Within RPBE//rev-vdW-DF2, the elementary step CH3CH2I(ad) → CH2CH2I(ad) + H(ad) on acac-modified Rh(111) (ligand density 1.9 nm⁻²) (1.57 nm² cell, acac: acetylacetonate) (remark: the clean surface's cell may differ in width) is found to have an E_TS(covered) − E_TS(clean), both relative to the gas phase of 1.49 eV.

Within optB88-vdW//rev-vdW-DF2, HCOOH* → HCOO* + H* on Ru(0001) at a p-cymene precoverage of 0.6 nm⁻² (1.59 nm² cell, cymene: p-cymene) (remark: the same calculation in rev-vdW-DF2 missed its lab check on clean surfaces' barriers; the clean surface's cell may differ in width) is found to have an E_TS(covered) − E_TS(clean), both relative to the gas phase of -0.04 eV.

the reaction MoO2(acac)2* → MoO2(CH3C(O)CHC(CH2)O)(acac)* + H* on Mo(321) precovered with 16.2 B per nm² (1.67 nm² cell, acac: acetylacetonate) was studied in r2SCAN+rVV10//rev-vdW-DF2 (remark: the same calculation in rev-vdW-DF2 missed its lab check on clean surfaces' barriers; the clean surface was searched harder than the layer; it binds differently on the clean surface), where its E_TS(covered) − E_TS(clean), both relative to the gas phase equals 3.62 eV.

the surface reaction SiH3CH3_ad → SiH2CH3_ad + H_ad on Si-terminated MoSi2(112) (tetragonal phase) in the presence of 8.1 coadsorbed Cl per nm² (supercell area of 1.24 nm²) was studied in rev-vdW-DF2 (remark: this method missed its lab check on clean surfaces' barriers; the layer has a lower arrangement that the search missed; the surface itself rearranges; the layer rearranges into a higher form than its reference, and a lower one may exist; may include a further rebuilding of the surface; it binds differently on the clean surface), where its E_TS(covered) − E_TS(clean), both relative to the gas phase equals 1.30 eV.

Within rev-vdW-DF2, the reaction N2H4* + F* → NH2NH* + HF* on Ir(211) precovered with 12.8 F per nm² (1.09 nm² cell) (remark: this method missed its lab check on clean surfaces' barriers; the layer rearranges into a higher form than its reference, and a lower one may exist; it binds differently on the clean surface) is found to have an E_TS(covered) − E_TS(clean), both relative to the gas phase of 0.19 eV.